{"compound": "Ga2Al2N3Sb", "space_group": "C2, #5", "method": "DFT (PBEsol)", "energy of formation [eV/atom]": -0.37}